Simulation summary

## diamond cubic Si (Fd-3m), vacancy of Si next to a vacancy of Si, net spin 1 μB at charge +1 and 0 μB at charge 0
HISS results
remark: may be a broken-symmetry spin state; such values missed their lab check
structural relaxation energy of the q = +1 state from the atomic positions of the q = 0 state: 0.14 eV
S (q = +1, from the q = 0 geometry): 6.5
energy of the effective phonon mode at charge +1, 1D configuration coordinate for the +1/0 transition: 21 meV
structural relaxation energy of the q = 0 state from the atomic positions of the q = +1 state: 0.18 eV
S (q = 0, from the q = +1 geometry): 7.8
energy of the effective phonon mode at charge 0, 1D configuration coordinate for the +1/0 transition: 22 meV

## monoclinic hafnium oxide (P2_1/c), arsenic at the oxygen position (As_O), O site with Hf coordination number 3 and average bond distance 2.08 Å, supercell moment 0 μB for charge +7, 1 μB for charge +6
hybrid DFT (HSE06) results
remark: it has rearranged away from the named sites; one charge is never the lowest (negative U); an unsure charge correction; such values missed their lab check
structural relaxation energy of the q = +7 state from the atomic positions of the q = +6 state: 2.24 eV
S (q = +7, from the q = +6 geometry): 71
energy of the effective phonon mode at charge +7, 1D configuration coordinate for the +7/+6 transition: 29 meV
structural relaxation energy of the q = +6 state from the atomic positions of the q = +7 state: 2.27 eV
S (q = +6, from the q = +7 geometry): 84
energy of the effective phonon mode at charge +6, 1D configuration coordinate for the +7/+6 transition: 25 meV

## beta-silicon nitride, carbon interstitial (C_i), spin magnetic moments of 0 and 1 μB in charge states +4 and +3, respectively
HISS results
remark: an unsure charge correction; such values missed their lab check
structural relaxation energy of the q = +4 state from the atomic positions of the q = +3 state: 1.56 eV
S (q = +4, from the q = +3 geometry): 19
energy of the effective phonon mode at charge +4, 1D configuration coordinate for the +4/+3 transition: 79 meV
structural relaxation energy of the q = +3 state from the atomic positions of the q = +4 state: 1.29 eV
S (q = +3, from the q = +4 geometry): 16
energy of the effective phonon mode at charge +3, 1D configuration coordinate for the +4/+3 transition: 75 meV

## α-quartz silica (P3_221), arsenic at the oxygen position (As_O), N↑ − N↓ equivalent to 1 μB at q = +2 and 0 μB at q = +1, higher-lying local minimum at q = +1
HISS results
remark: it has rearranged away from the named sites; a lower state was found; such values missed their lab check
structural relaxation energy of the q = +2 state from the atomic positions of the q = +1 state: 1.03 eV
S (q = +2, from the q = +1 geometry): 22
energy of the effective phonon mode at charge +2, 1D configuration coordinate for the +2/+1 transition: 36 meV
structural relaxation energy of the q = +1 state from the atomic positions of the q = +2 state: 1.04 eV
S (q = +1, from the q = +2 geometry): 23
energy of the effective phonon mode at charge +1, 1D configuration coordinate for the +2/+1 transition: 35 meV